DFT results

| crystal | symmetry | case | theory | result |
|---|---|---|---|---|
| SrLa2Ag | P4mm | - | PBEsol+D3(BJ) | volume 30.2 Å³ per atom |
| InAl5AsSb5 | P3m1 | +3% (11-20) biaxial strain, out-of-plane dimension fixed | PBEsol | energy relative to the unstrained cell 19.80 meV/atom; mean in-plane stress, positive in tension 3.423 GPa |
| PbMgCd2Zn2Se6 | Cm | - | PBEsol | formation energy -0.64 eV per atom |
| Ga7PSb6 | I-4m2 | - | r2SCAN | mean electron effective mass 0.03 electron masses |
| Nb2AuC | R3m | - | r2SCAN | formation energy -0.47 eV per atom |
| MgPd2Sn | Fm-3m | - | PBEsol | density of states within about 0.2 eV of the Fermi level 0.352 states/eV per atom; mean Fermi velocity 9.686 10⁵ m/s |
| Y3PdAl3Si2 | P-62m | - | HSE06 | lowest optical phonon at the zone centre (negative if imaginary) 121.5 cm⁻¹ |
| B2 PdCu | Pm-3m | at 8 GPa | r2SCAN | density of states within about 0.2 eV of the Fermi level 0.796 states/eV per atom; mean Fermi velocity 3.555 10⁵ m/s |